* GaN, calcium dopant on a gallium site (Ca_Ga), charge 0, spin 1/2, about Cs symmetry, nucleus: Ga with 4 N at 1.92 to 1.98 Å, 1.98 Å from the atom with the most spin: HSE (remark: the isotropic part lacks core polarization) principal ⁶⁹Ga hyperfine value (smallest in size) -79.5 MHz, principal ⁶⁹Ga hyperfine value (middle in size) -83.3 MHz, principal ⁶⁹Ga hyperfine value (largest in size) -87.5 MHz
* amorphous GaZnO_x (Ga/Zn = 2/1), 48 Ga atoms, sample 7, generated by quenching, no defect introduced: r2SCAN with semicore states (remark: such values missed their lab check; a learned potential made the glass) mean size of the quadrupole coupling C_Q of ⁷¹Ga (over all) 18.2 MHz, mean size of the quadrupole coupling C_Q of ⁷¹Ga (over the 42 bonded to 4 O) 17.9 MHz, mean size of the quadrupole coupling C_Q of ⁷¹Ga (over the 6 bonded to 5 O) 20.4 MHz
* α-Al2O3 (R-3c), C on O's site next to Zr on Al's site, charge 0, spin 1/2, about C1 symmetry, nucleus: Al with 5 O at 1.83 to 2.07 Å and 1 C at 1.94 Å, 1.94 Å from the atom with the most spin: PBEsol on HSE06 geometries (remark: the isotropic part lacks core polarization) isotropic ²⁷Al hyperfine coupling a -24.7 MHz, axial ²⁷Al hyperfine coupling b (A∥ = a + 2b) 2.01 MHz
* 4H-SiC (P63mc), S on C's site, 4H polytype, charge +1, spin 1/2, on the hexagonal site of C, about Cs symmetry, nucleus: Si with 4 C at 1.88 to 1.90 Å, 2.72 Å from the atom with the most spin: r2SCAN on HSE06 geometries (remark: the isotropic part lacks core polarization) isotropic ²⁹Si hyperfine coupling a 5.47 MHz, axial ²⁹Si hyperfine coupling b (A∥ = a + 2b) -2.06 MHz
* V_O–F complex near the o-Hf₀.₅Zr₀.₅O₂(100)/a-SiO₂ interface, 1.8 Å from interface 1, on the orthorhombic Hf₀.₅Zr₀.₅O₂ side: HSE (remark: one site in one model; not checked against measurements) binding energy (positive if bound) relative to interstitial F 3.5 Å into the orthorhombic Hf0.5Zr0.5O2 (Fermi level at the CBM of orthorhombic Hf0.5Zr0.5O2) -0.13 eV
* the reaction CH3C(O)2CHC(O)O* → CH3C(O)2CHCO* + O* on Rh(100): optB88-vdW//rev-vdW-DF2 (remark: the same calculation in rev-vdW-DF2 missed its lab check) activation barrier from the adsorbed reactant 1.05 eV
* Co (Fm-3m, cubic), Mn_Co + C_i defect complex, 108-site supercell, 1.95 Å separation, 4 shared host neighbours, C coordinated by 5 Co, antiparallel moments: RPBE on rescaled r2SCAN geometries (remark: not checked against measurements) binding energy (positive if they attract) 0.113 eV
* wurtzite AlN (P63mc), Ga on Al's site next to a vacancy of Al, charge -2, spin 1/2, about Cs symmetry, nucleus: N with 4 Al at 1.89 to 1.90 Å, 2.89 Å from the atom with the most spin, mean of 2 alike: HSE isotropic ¹⁴N hyperfine coupling a 3.88 MHz, axial ¹⁴N hyperfine coupling b (A∥ = a + 2b) 2.06 MHz, quadrupole coupling eQVzz/h of ¹⁴N -0.07 MHz, net spin on the atom (in its Voronoi cell) 0.034 electrons, net s spin on the atom (in its PAW sphere) 0.002 electrons, net p spin on the atom (in its PAW sphere) 0.026 electrons
* PtAl₂ (Fm-3m, cubic), unsupported nanowire of diameter 1.15 nm with its axis along [100], made, 36 atoms per unit cell, composition Al₂₄Pt₁₂, T = 300 K, transport along the wire axis: PBEsol + non-self-consistent spin-orbit coupling on rescaled r2SCAN geometries (remark: not checked against measurements; partly reconstructed from the ideal cut) ballistic conductance (Fermi level shifted by -0.2 eV) 5.65 G₀, ballistic conductance (Fermi level shifted by -0.1 eV) 4.41 G₀, ballistic conductance (Fermi level shifted by +0.1 eV) 5.12 G₀, ballistic conductance (Fermi level shifted by +0.2 eV) 5.56 G₀
* amorphous InGaO_x (In/Ga = 1/2), O atom (of a hydroxyl; neighbours Ga at 2.01 Å (which has 5 O), In at 2.20 Å (6 O); H at 0.973 Å; 0.97 Å from the defect) at interstitial H (charge -1; as a hydroxyl; nearest metals Ga at 2.4 Å, Ga at 2.6 Å, In at 2.7 Å, Ga at 2.9 Å and In at 2.9 Å): r²SCAN (remark: such values missed their lab check; a learned potential made the glass; metals trap two of the electrons, and in HSE06 such forms are almost never as stable as charge +1; includes a lasting rearrangement of the glass) quadrupole coupling C_Q of ¹⁷O -6.73 MHz, field-gradient asymmetry η 0.30
* Os (P6₃/mmc, hexagonal), indium diffusion via vacancies, Os-site substitutional–vacancy pair, vacancy also on the Os site: r²SCAN (remark: not checked against measurements) migration barrier (within the (001) plane) 3.33 eV, upper bound on the migration barrier (in all three dimensions) 3.49 eV, top of the highest hop in which the guest moves (above the lowest guest-vacancy pair) 1.15 eV, solute-vacancy binding energy (positive if they attract) 0.78 eV
* α-cristobalite SiO2(101) with 4.9 single silanols per nm², band of the O-H stretch of hydrogen-bonded OH bonded to Hf and Si (one mode per cell) at the reacting site after the step O-HfCl3* + H2 → O-HfHCl2* + HCl (earlier: HfCl4 binds at O-H and loses Cl as HCl), 1.6 nm² cell: HSE06-D3(BJ) (remark: the product may have lower forms) mean length of the stretching bonds 0.971 Å
* amorphous GaZnO_x (Ga/Zn = 1/1), O atom (neighbours Ga at 1.83 Å (which has 4 O), Zn at 1.94 Å (4 O), Zn at 2.02 Å (4 O); 3.4 Å from the defect) at an O vacancy (charge 0; the missing O was bonded to 1 Ga and 3 Zn; nearest metals Ga at 1.6 Å, Zn at 1.8 Å, Zn at 2.5 Å, Zn at 2.7 Å and Ga at 3.6 Å): LAK with a full core hole on r2SCAN geometries (remark: such values missed their lab check; a learned potential made the glass) shift of the onset of the O K-edge absorption (relative to the same atom without the defect) -0.22 eV, shift of the centroid of the O K-edge absorption (relative to the same atom without the defect) 0.35 eV
* CaF₂ (Fm-3m, cubic), yttrium dopant on a calcium site (Y_Ca), M_tot = 1 μ_B at q = 0, M_tot = 0 μ_B at q = -1, metastable state at q = 0: HSE (remark: one charge is never the lowest (negative U)) transition level above valence band (0/-1) 8.42 eV, transition level below conduction band (0/-1) 1.03 eV
* gaseous Co(PF3)3, name: tris(trifluorophosphine)cobalt: G0W0@ωB97X-D3(BJ)//ωB97X-D3(BJ) (remark: not checked against measurements) binding energy of occupied level 19 (counted from the highest, with levels of like energy grouped) 22.7 eV, binding energy of occupied level 20 (counted from the highest, with levels of like energy grouped) 38.4 eV, binding energy of occupied level 21 (counted from the highest, with levels of like energy grouped) 39.9 eV
* zinc-blende ZnS, tin dopant on a sulfur site (Sn_S): DD-RSH-CAM distance from the Sn atom to its nearest neighbour, Zn (charge 0) 2.50 Å, displacement of the Sn atom from the lattice site (charge 0) 0.04 Å, distance from the Sn atom to its nearest neighbour, Zn (charge -1) 2.45 Å, displacement of the Sn atom from the lattice site (charge -1) 0.07 Å, distance from the Sn atom to its nearest neighbour, Zn (charge -2) 2.42 Å, displacement of the Sn atom from the lattice site (charge -2) 0.06 Å
* NiAl (Pm-3m, cubic), chromium diffusion via vacancies, substitutional on the Al site, paired with an Al vacancy, chemical potentials limited by the elemental phases or spontaneous vacancy formation, competing compounds neglected: PBEsol on r2SCAN geometries (remark: the same calculation in r2SCAN missed its lab check; diffusion in real samples may be far faster) activation energy of diffusion with equilibrium vacancies (Ni-rich) 3.23 eV, activation energy of diffusion with equilibrium vacancies (Al-rich) 4.35 eV
* N on O's site near the interface of amorphous Al2O3 on amorphous InGa3Zn2O8, 2.5 Å into the amorphous InGa3Zn2O8 from interface 1, at a site bonded to 2 Ga + 2 Zn, Fermi level at the VBM of amorphous InGa3Zn2O8, against N2 molecules and O2 molecules: HSE (remark: one site in one model; not checked against measurements) formation energy (charge 0) 4.65 eV, formation energy (charge -1) 6.30 eV
* tetragonal (P42/nmc) Hf0.5Zr0.5O2 with Sr on 3.12% of the cation sites and compensating vacancies on 1.56% of the O sites, clamped to the polar phase's (111) plane at -1% biaxial strain, in its own lowest orientation, one quasi-random Zr16Hf15SrO63 cell: LDA (remark: the same calculation in r2SCAN+rVV10 missed its lab check; the tetragonal cell is distorted, and is tetragonal only on average) energy relative to the polar Pca21 film 18.6 meV per formula unit
* an SnS-type monolayer of PbGeSSe (Ge and S above, Pb and Se below), relaxed from a polar start: GGA-PBEsol (remark: not checked against measurements) valence band maximum relative to the vacuum above -5.179 eV, conduction band minimum relative to the vacuum above -4.199 eV
* m-HfO₂, zirconium dopant on a hafnium site next to a lanthanum dopant on a hafnium site (Zr_Hf–La_Hf), total spin moment of 2 μB in the +1 charge state and 1 μB in the 0 charge state: DD-r2SCAN (remark: the host itself traps this carrier about as well) transition level above valence band (+1/0) 0.72 eV, transition level below conduction band (+1/0) 5.86 eV
* P21/c monoclinic phase of ZrO₂ with La dopants on 3.12% of cation sites and V co-dopants on 3.12%, fully relaxed, single Zr₃₀LaVO₆₄ SQS: HSE06 on r2SCAN+rVV10 geometries (remark: not checked against measurements) energy relative to the polar Pca21 phase -48.0 meV per formula unit
* amorphous In-Ga-Zn oxide (In:Ga:Zn = 1:2:1), Ga atom (bonded to 4 O; 3.23 Å from the defect) at an O vacancy (charge +2; the missing O was bonded to 1 In and 2 Ga; nearest metals Ga at 2.0 Å, In at 2.4 Å, Ga at 3.0 Å, Ga at 3.1 Å and Ga at 3.2 Å): r²SCAN (remark: such values missed their lab check; a learned potential made the glass) quadrupole coupling C_Q of ⁷¹Ga 13.2 MHz, field-gradient asymmetry η 0.81
* W-site-doped 2H-WSe₂ (P63/mmc) with an atomic ratio Hf/(W + Hf) of 4.17% (6.7×10²⁰ cm⁻³), layered crystal in bulk form, neutral dopant superlattice, r2SCAN+rVV10 cell parameters of the undoped host, SOC excluded: TASK on r2SCAN+rVV10 geometries (remark: not checked against measurements; its carriers are neither clearly free nor bound) energy of the conduction valley at 0.25 of the way from K to H relative to the band edge (undoped host) 0.096 eV, change on doping in the energy of the conduction valley at 0.25 of the way from K to H relative to the band edge 0.023 eV, depth of the valence valley at K below the valence band edge (undoped host) 0.222 eV
* F diffusing outward at the Mo(100) surface, least strongly bound atom of the F adlayer (10.1 nm⁻², 8 per cell), from its lowest-energy site within 2.15 Å below the surface to its lowest-energy adsorption site, other adatoms remaining on the surface: r2SCAN+rVV10 on rescaled rev-vdW-DF2 geometries (remark: not checked against measurements; a lower route may have been missed; the saddle leads to a state with another adatom moved) overall barrier (without zero-point energy) 0.01 eV
* c-BN, Cu on B's site, net spin 1 μB at charge -1 and 0 μB at charge -2: HSE06 + one-dimensional multiphonon theory (remark: other routes probably dominate; such values missed their lab check badly, and real capture can be far faster) direct multiphonon capture cross-section at 300 K (electron capture at charge -1) 1.8e-23 cm², direct multiphonon capture cross-section at 150 K (electron capture at charge -1) 2.5e-24 cm², direct multiphonon capture cross-section at 450 K (electron capture at charge -1) 5.9e-23 cm², direct multiphonon capture coefficient at 300 K (electron capture at charge -1) 3.3e-16 cm³/s, activation energy of the capture cross-section near 300 K (electron capture at charge -1) 0.07 eV
* monoclinic ZrO2 (P21/c), Rh on Zr's site, charge +2, spin 3/2, about C1 symmetry, nucleus: O with 1 Rh at 2.13 Å and 3 Zr at 2.20 to 2.50 Å, 2.13 Å from the atom with the most spin: HSE (remark: a lower, rearranged state exists) net p spin on the atom (in its PAW sphere) 0.047 electrons
* (111) face of bare aluminum, ordered monolayer of the phosphonic acid C8H19O3P (R-PO(OH)2 → RPO3H* + ½ H2, R = octyl), Γ = 4.15 molecules nm⁻², 2/cell: rev-vdW-DF2 number of gauche bonds in the tails 0 per cell, mean number of bonds to the surface 2 per molecule, mean bond length from the molecule's O to the surface's Al 1.95 Å
* gas-phase dissociative electron attachment e⁻ + CrO2Et2 → CrO2Et + C2H5⁻: r2SCAN-D4//ωB97X-D3(BJ) (remark: not checked against measurements; the double hybrid and the other functionals disagree) thermochemical threshold energy at 0 K 2.40 eV
* Mg in place of one Si atom in the top plane of the Si-terminated hexagonal MoSi2(10-11) surface: r2SCAN+rVV10 on rescaled rev-vdW-DF2 geometries (remark: the same calculation in rev-vdW-DF2 missed its lab check on pure metals) substitution energy (Mg taken from solid Mg, Si returned to solid Si) 0.19 eV, segregation energy (from the like site 4.5 Å deep, negative if this site is favored) -1.18 eV
* Si(100) slab with I surface coverage of 13.5 atoms per square nanometre, built from the bare p(2×2) surface with buckled dimers, removal of one surface atom as SiI4(g), 1.18 nm² slab cell: HSE06//r2SCAN+rVV10 (remark: not checked against measurements; a rebuilt layer, which a real surface needn't reach; an upper bound) removal energy (at the easiest site found, with any ligands taken from the surface) -1.22 eV
* amorphous Ga-Zn oxide (Ga:Zn = 5:1), O atom (bonded to 2 Ga; to 2 Ga and 1 Zn without the defect; 1.47 Å from the defect) at interstitial H (charge +1; as a hydroxyl; nearest metals Ga at 2.3 Å, Zn at 2.3 Å, Ga at 2.7 Å, Ga at 3.0 Å and Ga at 3.6 Å): HSE06 on r2SCAN geometries (remark: such values missed their lab check; a learned potential made the glass; the sign means little, as η is near 1) quadrupole coupling C_Q of ¹⁷O -5.64 MHz